Computed values

antiperovskite SnSr3O (Pm-3m, No. 221)
functional: HSE06
calculated smallest valence-to-conduction band gap at the same k-point: 0.223 eV
median optical excitation energy: 3.010 eV

Na2SiMoN4 (I-4, No. 82), ε_biax = +3% in the (001) plane
functional: HSE06
calculated smallest valence-to-conduction band gap at the same k-point: 3.636 eV
strain energy: 8.500 meV atom⁻¹
avg. in-plane stress (+ = tension): 3.277 GPa

In3Sc4N7 (I4/mmm, No. 139)
functional: SOGGA11-X
calculated smallest valence-to-conduction band gap at the same k-point: 3.510 eV
median optical excitation energy: 8.470 eV

ordered Ga0.25Al0.75P (Pmm2, No. 25)
functional: GAM
calculated smallest valence-to-conduction band gap at the same k-point: 2.185 eV